DFT results

formula	symmetry	method	remark	energy of mixing ΔE_mix (reference states: Sc₂GeO₅ and Ga₂GeO₅, both in space group C2/c) [meV atom⁻¹]
ScGa11Ge6O30	P1	r2SCANh	doubtful: it includes the strain energy of another functional's geometry	8.077
Ga₅Sc₇Ge₆O₃₀	P1	hybrid DFT (HSE06)	doubtful: it includes the strain energy of another functional's geometry	24.08